one oxygen atom introduced into the amorphous NbN structure, mean of the supercells, without zero-point correction; RPBE on rescaled r2SCAN geometries (remark: not checked against measurements; a most stable site has a host atom moved to another place, and a lower one may have been missed; a cell of the glass isn't fully settled; the settled glass's own saddles weren't calculated, which makes the barrier unsure; for H in metallic glasses such barriers are mostly above the measured ones; a learned potential made the glass); diffusion energy barrier: 2.53 eV
one oxygen atom introduced into the amorphous Mo2C structure, in one cell, at the highest saddle of the easiest endless path, with nearby atoms Mo 1.96, Mo 1.99, Mo 2.16, C 2.24, Mo 2.40 Å away, without zero-point energy; RPBE on rescaled r2SCAN geometries (remark: not checked against measurements; a most stable site has a host atom moved to another place, and a lower one may have been missed; for H in metallic glasses such barriers are mostly above the measured ones; a learned potential made the glass); diffusion energy barrier: 2.48 eV
one sulfur atom introduced into the amorphous Ti42Si8N50 structure, one supercell, highest-energy transition state of the easiest percolating path, with Ti atoms at 2.15, 2.33 and 2.52 Å, ZPE not included; RPBE on rescaled r2SCAN geometries (remark: not checked against measurements; a site's energy may be too low, if the glass itself settled; a most stable site has a host atom moved to another place, and a lower one may have been missed; for H in metallic glasses such barriers are mostly above the measured ones; a learned potential made the glass); diffusion energy barrier: 3.00 eV
one bromine atom introduced into the amorphous Ta2N structure, in one cell, at the highest saddle of the easiest endless path, with nearby atoms Ta 2.42, Ta 2.43, Ta 2.56, N 2.66, Ta 2.67, N 2.72, N 2.73, Ta 2.76, Ta 2.95 Å away, without zero-point energy; r²SCAN (remark: not checked against measurements; a most stable site has a host atom moved to another place, and a lower one may have been missed; an unconverged hop may be higher; for H in metallic glasses such barriers are mostly above the measured ones; a learned potential made the glass); diffusion energy barrier: 4.58 eV